Computed values

DFT (PBEsol) predicts that an Ag-for-Si substitution (Ag(Si)) in post-perovskite magnesium metasilicate (1 out of 6) has a substitution energy of 9.65 eV.
rVV10 gives Ti substituting for Ru in Ru2Al3 [I4/mmm] (1 in 10) (remark: doubtful: it includes the strain energy of another functional's geometry) a substitution energy of 0.94 eV.
DFT (r2SCAN) gives an As-for-S substitution (As(S)) in hexagonal Sc2CS [No. 194] (1 out of 8) a substitution energy of 2.89 eV.
SevenNet-0 (machine-learned potential) gives a Cr-for-vanadium substitution (Cr(V)) in Cr3Si-type V3Au (1 out of 24) a substitution energy of 0.17 eV.
DFT (r2SCAN) gives Mn substituting for Rh in VRh3 [Pm-3m] (1 in 24) a substitution energy of 0.16 eV.
hybrid DFT (HSE06) gives a Zr-for-Ti substitution (Zr(Ti)) in trigonal titanium tantalum germanide TiTaGe [No. 157] (1 out of 9) a substitution energy of 0.66 eV.
DFT (r2SCAN) predicts that a Li-for-Zn substitution (Li(Zn)) (next to 3 Pd) in hexagonal Ba-Pd-Cu-Zn compound Ba4PdCuZn2 [No. 187] (1 out of 8) has a substitution energy of 0.48 eV.
AM05 predicts that a Hg-for-Al substitution (Hg(Al)) in tetragonal silver cadmium aluminum sulfide AgCd2AlS4 [No. 121] (1 out of 4) (remark: doubtful: it includes the strain energy of another functional's geometry) has a substitution energy of 3.31 eV.
SOGGA gives S substituting for O in La5Sn3O [Fmmm] (1 in 4) (remark: doubtful: it includes the strain energy of another functional's geometry) a substitution energy of 3.00 eV.
vdW-DF-cx gives In substituting for Sn in K2SnHfSe4 [P2/m] (1 in 4) (remark: doubtful: it includes the strain energy of another functional's geometry) a substitution energy of 0.21 eV.
DFT (r2SCAN) predicts that S substituting for Te in ZrTe [P-6m2] (1 in 18) has a substitution energy of -0.93 eV.
DFT (PBEsol) predicts that Zn substituting for Ga in In3GaP2Sb2 [P1] (1 in 4) has a substitution energy of 0.30 eV.